Calculated properties

ordered Hf0.75Ti0.25 [Pm-3m] was studied in PW91, where its N(E) within ~0.4 eV of EF equals 1.497 states/eV per atom. TaCo2Al [P4/mmm] was studied in DFT (PBEsol), where its product of resistivity and electron mean free path, averaged over directions equals 8.347 10⁻¹⁶ Ω m², its ab-plane ρ × λ equals 8.416 10⁻¹⁶ Ω m², its (ρλ)_c equals 8.213 10⁻¹⁶ Ω m², its Poisson's ratio νH in the Hill approximation equals 0.300, its isotropic aggregate VP equals 5.689 km s⁻¹ and its shear sound speed (polycrystalline) equals 3.043 km s⁻¹.